Formula; Symmetry; System; Functional; Remark; Result
NaCl-type ZnO with 4.17% Li and 4.17% Y substitution on the cation sublattice; -; unstressed, disorder represented by a single Zn44Li2Y2O48 quasirandom cell; r²SCAN+rVV10; -; "effective coordination of Zn atoms 5.9; mean interatomic distance from Zn to its bonded neighbors 2.127 angstrom; effective coordination of Y atoms 6.0; mean interatomic distance from Y to its bonded neighbors 2.226 angstrom; effective coordination of Li atoms 5.6; mean interatomic distance from Li to its bonded neighbors 2.176 angstrom"
structural model 2 of the Si(001)/SiO2 interface; -; Si dangling bond (backed by three Si, a centre of the Pb family) near the interface, 1.2 Å into the Si from interface 2, total charge 0, reaction: Si-H + NH3 → Si-NH2 + H2; RPBE; "one path at one site in one model; the bonds that change differ from those named; the products have a lower arrangement; not checked against measurements"; EFS relative to isolated neutral passivated site + NH3(g) 2.01 eV
a free-standing (-111) film of 5 cation layers cut from monoclinic (P21/c) HfO2; -; with 6 H2O taken up on each face per 44 Å² cell; one-shot HSE06 on r²SCAN+rVV10 orbitals and geometries; "not checked against measurements; some molecules are loosely bound and turn easily; sensitive to the arrangement of H; the k-mesh can miss a band edge"; average electron affinity (EA) of the top and bottom surfaces 0.63 eV
single Cs atom on free-standing graphene with a double vacancy in its 555-777 reconstruction; -; at the top of the penetration barrier; r²SCAN+rVV10; -; "distance from the sheet's mid-plane 0.12 angstrom; Bader charge of Cs 0.88 e; Hirshfeld moment on Cs 0.15 Bohr magnetons; total magnetisation 1 Bohr magnetons; shortest Cs–C distance d_min 2.24 angstrom; energy required to deform the sheet 11.62 eV"
added bromine atom in amorphous WSi2; -; not ZPE-corrected, mean across cells; PBEsol on rescaled r²SCAN geometries; "not checked against measurements; the glass itself settled at a site, which makes this unsure; a site's energy may be too low, if the glass itself settled; a most stable site has a host atom moved to another place, and a lower one may have been missed; a learned potential made the glass"; lowest site solution energy per atom referenced to gaseous Br2 1.12 eV
rhombohedral LaAlO3; R-3c; Ta on Al's site; DD-RSH-CAM; -; "shortest Ta–O separation, defect charge +2 1.95 angstrom; Ta displacement from the ideal lattice site, charge state +2 0.00 angstrom; shortest Ta–O separation, defect charge +1 1.99 angstrom; Ta displacement from the ideal lattice site, charge state +1 0.00 angstrom; shortest Ta–O separation, defect charge 0 2.02 angstrom; Ta displacement from the ideal lattice site, charge state 0 0.00 angstrom"
Cu(111) (clean); -; "band of the symmetric Cu-C stretch of C bonded to three Cu and O (mixed with the motion of the slab's own bonds; skeletal bend at Cu bonded to C and 9 Cu; one mode per cell) at the reacting site after the step Mo(CO)6 → Mo(CO)5* + CO*, computational cell 0.9 nm² in area"; r²SCAN+rVV10; "such values missed their lab check in r2SCAN+rVV10; the product may have lower forms"; harm. freq. 335 cm-1
tantalum carbide (TaC); No. 225; substitutional Sb impurity at the Ta site (SbTa); DFT (r2SCAN); -; "Bader charge on Sb 1.81 e; Sb magnetic moment 0 Bohr magnetons; relaxation volume 5.5 Å3; closest Sb-C contact 2.24 angstrom"
non-crystalline In–Ga–Zn oxide with [In]:[Ga]:[Zn] = 2:1:3; -; "Zn atom (bonded to 4 O; 3.24 Å from the defect) at interstitial H (charge -1; as a hydroxyl; nearest metals Ga at 2.3 Å, Zn at 2.6 Å, Ga at 2.6 Å, In at 2.8 Å and In at 2.8 Å)"; DFT (r2SCAN); "such values missed their lab check; a learned potential made the glass; metals trap two of the electrons, and in HSE06 such forms are almost never as stable as charge +1; includes a lasting rearrangement of the glass; the sign means little, as η is near 1"; "C_Q (e²qQ/h) of ⁶⁷Zn 18.7 MHz; electric-field-gradient (EFG) asymmetry η 0.92"
iridium silicide (IrSi); No. 62; freestanding 1.25 nm thick membrane with (101) surface orientation, made, 18 atomic layers thick, terminated on each side by Ir 0.21 Å above the next Si plane before relaxation, current in the [10-1] direction at 300 K; DFT (r2SCAN); "not checked against measurements; magnetic here, unlike the bulk, perhaps spuriously; functionals differ widely on its moments"; "Sharvin conductance per unit width with EF shifted by -0.2 eV 5.90 G₀/nm; Sharvin conductance per unit width with EF shifted by -0.1 eV 5.06 G₀/nm; Sharvin conductance per unit width with EF shifted by +0.1 eV 2.97 G₀/nm; Sharvin conductance per unit width with EF shifted by +0.2 eV 2.98 G₀/nm"
otherwise clean Si(001)-2×1 with one P atom in the nearest top site of the same kind that isn't bonded to the site; -; "reaction SiH2Cl* → SiHCl* + H* (decomposition of an adsorbed fragment; the group's H moves to a surface Si atom that is three or more bonds from its site, and its Si atom bonds to a surface Si atom that is two bonds from its site) at the two atoms of one dimer (Si-SiH2Cl and Si-Cl), slab model with a 2.36 nm² lateral cell"; r²SCAN+rVV10; "not checked against measurements; a bare dimer is flat rather than buckled in some state; the reference surface relaxed to a lower form"; reaction energy (negative = exothermic) -0.60 eV
vanadium nitride (V2N); No. 162; Ga dissolved, chemical potentials bounded by the elemental phases or spontaneous vacancy formation, competing compounds not considered; DFT (r2SCAN); this method missed its lab check; "equilibrium activation energy for diffusion by the V vacancy mechanism, relative to its most stable site (V-rich limit) 5.15 eV; equilibrium activation energy for diffusion by the V vacancy mechanism, relative to its most stable site (N-rich limit) 3.51 eV"